First-principles data

crystal	symmetry	case	functional	remark	result
KAgTe	P4/nmm	(100) surface, film thickness 14.2 Å	r2SCAN+D4	doubtful: it includes the strain energy of another functional's geometry	specific surface energy 0.38 J m-2
NiAl	R-3m	Mn-on-Ni substitution, on 1 of 16 sublattice sites	r²SCAN	-	density of states N(E) averaged over approximately EF ± 0.4 eV 0.461 states/eV per atom; spin polarization near the Fermi level -3.99 %; M_tot per cell 3.62 Bohr magnetons; max. atomic spin moment ms 3.345 Bohr magnetons
MoNiP	P-62m	Pt-on-Ni substitution, on 1 of 9 sublattice sites	rev-vdW-DF2	-	density of states N(E) averaged over approximately EF ± 0.4 eV 0.643 states/eV per atom
KHg2	Imma	(110) surface, film thickness 6.7 Å	revPBE	-	specific surface energy 0.53 J m-2